WMo3Se2Te6 (P3m1), Bi substituting for Mo (site 1 of 3), 1 in 9 / LDA (remark: doubtful) / net spin magnetic moment per cell: 0.004 μ_B / maximum spin magnetic moment on a single atom: 0.002 μ_B